DFT results

compound; space group; system; theory; remark; result
SiH3 adsorbed on Ni/Si-terminated NiSi(111) precovered with 1.9 dmap per nm²; -; 1.54 nm² cell, dmap: 1-dimethylamino-2-propoxide; optB88-vdW//rev-vdW-DF2; "the same calculation in rev-vdW-DF2 missed its lab check on clean surfaces; the layer has a lower arrangement that the search missed; the clean surface's cell may differ in width"; change in adsorption energy from the clean surface (positive if weaker) -0.02 eV
hexagonal La2O3; P-3m1; Cu on La's site, charge -2; DFT (r2SCAN); such values missed their lab check; "initial-state O 1s binding-energy shift from the perfect crystal (mean over 2 atoms 2.0 Å from the defect's centre) 0.21 eV; initial-state O 1s binding-energy shift from the perfect crystal (one atom 2.8 Å from the defect's centre) -0.36 eV; initial-state O 1s binding-energy shift from the perfect crystal (one atom 2.9 Å from the defect's centre) -0.52 eV; initial-state O 1s binding-energy shift from the perfect crystal (one atom 3.2 Å from the defect's centre) -0.44 eV; initial-state O 1s binding-energy shift from the perfect crystal (mean over 2 atoms 3.4 Å from the defect's centre) -0.48 eV; initial-state O 1s binding-energy shift from the perfect crystal (one atom 3.9 Å from the defect's centre) -0.17 eV"
Si(100)-(2×1), with one H on each dimer atom; -; "band of the Si-B stretch of BH bonded to B and Si (mixed with the motion of the slab's own bonds; one mode per cell) at the reacting site after the step Si-H* + B2H6 → Si-B2H5* + H2, 1.2 nm² cell"; DFT-PBEsol; "not checked against measurements; the product may have lower forms; rough, from few k-points"; infrared intensity (per cell, summed over both in-plane directions) 46 km/mol
Si-Si bond scission of SiH3-SiH3 by water in aqueous solution (silicon cluster model); -; 2 further explicit waters, in pure water, direct path with no adduct; PBE0-D3(BJ)/SMD//B3LYP-D4; "this method missed its lab check; the change with temperature is unreliable"; "log10 of the Eyring rate per bond in s⁻¹ (80 °C, in pure water) -9.3; log10 of the Eyring rate per bond in s⁻¹ (160 °C, in pure water) -6.6"
interstitial F at the metastable form of the Σ5 (310)[001] symmetric tilt grain boundary in θ-CuAl2; -; one solute atom per 0.91 nm²; RPBE; not checked against measurements; Rice-Wang change in the work of separation per solute atom (negative if embrittling) (solute at its most stable site on either fracture surface) -0.93 eV
zincblende boron monophosphide; -; lithium-for-boron substitution (LiB); DD-RSH-CAM; -; "distance from the Li atom to its nearest neighbour, B (charge +1) 2.12 Å; displacement of the Li atom from the lattice site (charge +1) 1.64 Å; distance from the Li atom to its nearest neighbour, P (charge 0) 2.08 Å; displacement of the Li atom from the lattice site (charge 0) 0.03 Å"
zincblende gallium monophosphide; #216; oxygen-magnesium pair (OP–MgGa), charge -2, Cs symmetry, local vibrational mode: the 3rd highest of 4, mostly of atoms other than the defect's O and Mg, in a phonon gap; DFT (r2SCAN); "its lab check passed, but had no case like this; less sure, as it changed much with one k-point"; isotope shift of the harmonic wavenumber (²⁶Mg in place of ²⁴Mg at the defect's Mg) -1.0 cm-1
GaAs(110) clean surface; -; reaction H2O → OH* + H* (dissociative adsorption), 1.35 nm² cell; transition-state theory on r²SCAN+rVV10; this method missed its lab check on barriers; log10 of the rate constant of crossing the barrier in s⁻¹ (from the adsorbed state, 400 °C) 2.8
α-Al2O3(0001) (hydroxylated, bridging OH: 15.3 nm⁻²); -; band of the C-C stretch of CH3 bonded to C (one mode per cell) at the reacting site after the step O-SiMe3* + ZnEt2 → O-ZnEt* + SiMe3Et (earlier: SiMe3(NMe2) binds at O-H and loses NMe2 as HNMe2), 1.4 nm² cell; DFT-PBEsol; "such values missed their lab check in r2SCAN+rVV10; another conformer than in r2SCAN+rVV10; the product may have lower forms"; harmonic wavenumber 1011 cm-1
Al(111) (clean surface); -; ordered monolayer of the carboxylic acid C12H24O2 (R-COOH → RCOO* + ½ H2, R = undecyl), 3.63 molecules per nm², 1 per cell; BEEF-vdW on rev-vdW-DF2 geometries; not checked against measurements; work function of the uncoated surface 4.28 eV
amorphous Ga-Zn oxide (Ga:Zn = 1:2); -; "O atom (bonded to 1 Ga and 3 Zn; 3.36 Å from the defect) at an O vacancy with one H 4.0 Å away (charge -1; as H on metal; the missing O was bonded to 1 Ga and 2 Zn; the metals nearest to the vacant site are Zn at 1.4 Å, Zn at 1.7 Å, Ga at 2.1 Å, Ga at 3.1 Å and Zn at 3.2 Å)"; DFT (r2SCAN); "not checked against measurements; a learned potential made the glass; metals trap two of the electrons, and in HSE06 such forms are almost never as stable as charge +1; without the cell's charged background, about 0.2 eV higher per unit of positive charge; with the core hole its sign may differ"; "initial-state O 1s binding-energy shift (relative to its element's mean in the defect-free film) -0.35 eV; initial-state O 1s binding-energy shift (relative to the same atom without the defect) 0.01 eV"
amorphous InZnO_x (In/Zn = 1/1); -; "Zn atom (bonded to 4 O; 3.99 Å from the defect) at interstitial H (charge -1; as H on metal; nearest metals Zn at 1.6 Å, Zn at 1.6 Å, In at 2.9 Å, In at 2.9 Å and In at 3.2 Å)"; DFT (r2SCAN); "such values missed their lab check; a learned potential made the glass; usually not the lowest form at this charge; includes a lasting rearrangement of the glass"; "quadrupole coupling C_Q of ⁶⁷Zn 24.4 MHz; field-gradient asymmetry η 0.77"
baddeleyite-type hafnium(IV) oxide; -; silicon-niobium pair (SiHf–NbHf), charge -1, spin 1, about C1 symmetry, nucleus: Nb with 7 O at 2.10 to 2.31 Å, part of the defect and with the most spin; PBEsol on HSE06 geometries; "transition-metal guests' couplings missed their lab check; the orbital term is left out, and may be large"; axial ⁹³Nb hyperfine coupling b (A∥ = a + 2b) -21.6 MHz
polar orthorhombic Hf0.5Zr0.5O2 (No. 29) with 3.12% of the anions replaced by N and 1.56% of the O sites vacant to balance charge; -; (001) film at -2% biaxial strain, one quasi-random Hf16Zr16O61N2 cell, single domain, axis 1 the long one and 3 along the polarization as counted from fluorite; r²SCAN+rVV10; "not checked against measurements; functionals disagree widely"; piezoelectric constant e33 -0.56 C/m²
bulk AlP (F-43m) in which 3.12% of the aluminum sites are occupied by beryllium (impurity density 7.6×10²⁰ cm⁻³); -; periodic array of neutral dopants, at the undoped r2SCAN lattice, no spin-orbit coupling; HSE06 on r²SCAN geometries; this method missed its lab check; "calculated change in the band gap (undoped host with as many holes in jellium) 0.005 eV; optical effective mass (undoped host with as many holes in jellium) 0.613 m_e; unscreened plasma energy (undoped host with as many holes in jellium) 1.31 eV"
rhombohedral LaAlO3; R-3c; Hf on Al's site next to interstitial H, charge +1, C1 symmetry, atom: the defect's H, with 1 O, 1 Hf and 2 La as neighbours; DFT (r2SCAN); may depend on the cell's size and k-points; "single-atom (Einstein) wavenumber (stiffest axis, with all other atoms held) 1111 cm-1; single-atom (Einstein) wavenumber (middle axis, with all other atoms held) 1034 cm-1; single-atom (Einstein) wavenumber (softest axis, with all other atoms held) 784 cm-1"
MgZnO2, Pmc2₁ phase, with 3.12% of O replaced by F (1.3 × 10^21 cm^-3); -; ordered alloy, periodic array of neutral dopants, site beside 2 Mg and 2 Zn, at the undoped r2SCAN lattice, site symmetry m, no spin-orbit coupling; DFT (r2SCAN); "the same calculation in HSE06 missed its lab check; another form is close in energy, and other methods may prefer it"; "Fermi level above the valence band edge 3.643 eV; rise of the absorption edge 0.998 eV; optical effective mass of the electrons 0.517 m_e; unscreened plasma energy 1.88 eV"
Ga2O3 with an amorphous structure; -; "Ga atom (bonded to 5 O; to 4 O without the defect; 2.48 Å from the defect) at interstitial H (charge +1; as a hydroxyl; nearest metals Ga at 2.4 Å, Ga at 2.5 Å, Ga at 2.8 Å, Ga at 3.0 Å and Ga at 3.1 Å)"; HSE06 on r²SCAN geometries; "such values missed their lab check; a learned potential made the glass; includes a lasting rearrangement of the glass"; quadrupole coupling C_Q of ⁷¹Ga -28.2 MHz
hydroxylated wurtzite ZnO(0001), with 5.6 bridging OH per nm²; -; "surface O atom (bonded to H and Zn, and to In of the adsorbate; donating an H bond to O; 0.5 Å above the adsorbate-free surface's top heavy atom) beside the adsorbed product of the step O-InMe(dmp)* + H2O → O-In(OH)(dmp)* + CH4 (earlier: InMe2(dmp) binds at O-H and loses Me as CH4; dmp = 3-dimethylaminopropyl), coverage 0.92 per nm²"; r²SCAN ΔSCF on r²SCAN+rVV10 geometries; "its lab check passed, but had no case like this; the slab has an unscreened polarization field; the product may have lower forms"; final-state (screening) part of the O 1s shift (relative to the substrate's own line) 0.88 eV
Si(CH3)3(OC(CH3)(CHC(CH3)(O))) on Pt(111); -; -; rev-vdW-DF2; this method missed its lab check on binding energies; "harmonic free energy of adsorption at 10 Pa (200 °C) -0.24 eV; harmonic free energy of adsorption at 10 Pa (300 °C) 0.09 eV; harmonic free energy of adsorption at 10 Pa (400 °C) 0.41 eV"
4H-polytype SiC(0001) carrying one OH on every surface Si atom; -; "reaction O-H* + Si2Cl6 → O-Si(SiCl3)Cl2* + HCl (first ligand exchange; SiCl3 = trichlorosilyl), 0.98 nm² cell"; transition-state theory on HSE06-D3(BJ)//r²SCAN+rVV10 with a ωB97M-V cluster correction; "r2SCAN+rVV10 missed its lab check on barriers; on the hexagonally stacked one of this polytype's two terraces"; "log10 of the rate of crossing the barrier in s⁻¹ (from the gas at 1 Torr, per free site, 100 °C) -16.8; log10 of the rate of crossing the barrier in s⁻¹ (from the gas at 1 Torr, per free site, 200 °C) -13.4; log10 of the rate of crossing the barrier in s⁻¹ (from the gas at 1 Torr, per free site, 300 °C) -11.2; log10 of the rate of crossing the barrier in s⁻¹ (from the gas at 1 Torr, per free site, 400 °C) -9.6; log10 of the rate constant of crossing the barrier in s⁻¹ (from the adsorbed state, 100 °C) -11.9; log10 of the rate constant of crossing the barrier in s⁻¹ (from the adsorbed state, 200 °C) -7.0"
Dy2O3 (dysprosium sesquioxide); #206; yttrium-for-dysprosium substitution (YDy), on the 8a site with 6 O neighbours at a mean 2.28 Å, in the growth that favours it most, with chemical potentials relative to the elements of -0.22 eV for Y and 0 eV for Dy; r²SCAN with HSE06 band edges; "the guest's 4f shell is frozen; not checked against measurements"; "formation energy with Fermi level at valence band top (charge 0) 0.00 eV; formation energy with Fermi level in mid gap 0.00 eV"
wurtzite aluminium nitride; -; tungsten-for-aluminum substitution (WAl), charge 0, spin 3/2, about Cs symmetry, nucleus: N with 3 Al at 1.86 to 1.88 Å and 1 W at 2.18 Å, 2.18 Å from the atom with the most spin; hybrid DFT (HSE06); the ground state is unsure; "principal ¹⁴N hyperfine value (smallest in size) 7.01 MHz; principal ¹⁴N hyperfine value (middle in size) 7.29 MHz; principal ¹⁴N hyperfine value (largest in size) 8.75 MHz; core-polarization part of the isotropic ¹⁴N hyperfine coupling -1.45 MHz"
clean TiN(100) surface; -; "Si atom (in C4H13N2Si; bonded to H and 2 N, and to Ti of the surface) of the adsorbed product of the step SiH(NMe2)3 → SiH(NMe2)2* + NMe2*, coverage 0.86 per nm²"; PBEsol ΔSCF on r²SCAN+rVV10 geometries; "its lab check passed, but had no case like this; the program warned about the relaxation's electronic state; the product may have lower forms; the hole is probably overscreened in this small cell"; core-level Si 2p3/2 binding energy (from the Fermi level, calibrated to one measured line) 100.22 eV